Sb_Ge-doped rutile-type GeO2 (P42/mnm) at 4.17% Ge-site occupancy (1.5×10^21 cm^-3), periodic array of neutral dopants, at the undoped r2SCAN lattice, no spin-orbit coupling | HSE06 on r2SCAN geometries (remark: not checked against measurements; the Fermi level is uncertain) | Fermi level position with respect to the conduction band edge (E_F − E_c): 1.323 eV
heavily selenium-doped AlSb (F-43m, 1.1×10²¹ dopant atoms/cm³ on 6.25% of the antimony sites), periodic array of neutral dopants, at the undoped r2SCAN+rVV10 lattice, no spin-orbit coupling | DFT (r2SCAN) (remark: not checked against measurements) | penetration of the Fermi level into the rigid conduction band of the undoped host filled with as many electrons: 0.271 eV | g(E_F) of the undoped host in the rigid-band model at equal electron concentration: 7.4e+21 per eV per cm³